Calculated properties

Calculations on C on the As site in zincblende BAs (in the growth that favours it most, with chemical potentials relative to the elements of 0 eV for C and 0 eV for As) with r2SCAN with HSE06 band edges (remark: not checked against measurements) yield a formation energy in the -1 charge state with the Fermi level at the valence band maximum of 2.48 eV and a formation energy with the Fermi level at midgap of 1.57 eV.